Simulation summary

Task: estimate the DFT (r2SCAN) result for a Zn atom (bonded to 3 O; to 4 O without the defect; 3.09 Å from the defect) at an O vacancy (charge +2; the missing O was bonded to 1 In, 1 Ga and 1 Zn; nearest metals In at 1.8 Å, Zn at 2.1 Å, Ga at 2.5 Å, Zn at 2.8 Å and Zn at 3.1 Å) in amorphous InGaZnO4 of low density (5.24 g/cm³) (remark: such values missed their lab check; a learned potential made the glass; includes a lasting rearrangement of the glass).
Answer: ⁶⁷Zn quadrupolar coupling constant C_Q 47.6 MHz and electric-field-gradient (EFG) asymmetry η 0.23

Q: What does DFT (r2SCAN) give for a Zn atom (bonded to 4 O; 3.75 Å from the defect) at an O vacancy (charge +2; the missing O was bonded to 1 In and 2 Zn; nearest metals In at 2.3 Å, Zn at 2.6 Å, Zn at 2.9 Å, Zn at 2.9 Å and Zn at 3.1 Å) in amorphous 1:3:6 indium-gallium-zinc oxide (remark: such values missed their lab check; a learned potential made the glass)?
A: The ⁶⁷Zn quadrupolar coupling constant C_Q is 17.3 MHz and the electric-field-gradient (EFG) asymmetry η is 0.60.

Task: estimate the DFT (r2SCAN) result for a Zn atom (bonded to 4 O at 1.89 to 2.09 Å) in amorphous 5:1:6 indium-gallium-zinc oxide (defect-free, melt-quenched sample 3) (remark: such values missed their lab check; a learned potential made the glass).
Answer: ⁶⁷Zn quadrupolar coupling constant C_Q 20.8 MHz and electric-field-gradient (EFG) asymmetry η 0.38

Task: estimate the DFT (r2SCAN) result for a Zn atom (bonded to 4 O; 2.67 Å from the defect) at interstitial H (charge -1; as H on metal; nearest metals Zn at 1.6 Å, In at 2.1 Å, Zn at 2.6 Å, Zn at 2.7 Å and Zn at 3.1 Å) in amorphous 3:1:2 indium-gallium-zinc oxide (remark: such values missed their lab check; a learned potential made the glass; usually not the lowest form at this charge).
Answer: ⁶⁷Zn quadrupolar coupling constant C_Q 33.8 MHz and electric-field-gradient (EFG) asymmetry η 0.06